compound & space group & case & method & remark & result & expt. \\
\hline
PNbS$_4$ & Cm & - & PET-OMat-S (machine-learned potential) & doubtful: it includes the strain energy of another functional's geometry & E$_f$ -0.41 eV per atom & - \\
WC-type niobium mononitride & - & under biaxial strain of -3.6% in the (10-10) plane, other dimensions fixed & revTPSS & - & DOS near E$_F$ (about ±0.2 eV) 0.113 states/eV per atom; elastic strain energy 80.70 meV/atom; average in-plane normal stress (+ tensile, − compressive) -35.43 GPa & - \\
4H-Cu & P63/mmc & +1.5% uniaxial strain along [11-20], other dimensions held & PBEsol & without LO-TO splitting & highest Γ-point phonon frequency 274 cm^-1 & - \\
bcc elemental iron & - & relaxed from bcc & LDA & - & net magnetic moment μ 2.19 Bohr magnetons per atom & saturation moment per atom = 2.218 μB \\